Simulation summary

low-density a-InGaZnO4 (ρ = 4.75 g/cm³), O atom (neighbours Ga at 1.81 Å (which has 4 O), In at 2.12 Å (6 O), In at 2.15 Å (6 O); 1.58 Å from the defect) at an O vacancy (charge +2; the missing O was bonded to 3 In and 1 Ga; nearest metals In at 2.0 Å, Ga at 2.2 Å, In at 2.4 Å, In at 2.8 Å and Zn at 3.5 Å) by DFT (r2SCAN) (remark: such values missed their lab check; a learned potential made the glass) → C_Q (e²qQ/h) of ¹⁷O 5.23 MHz, ηQ 0.30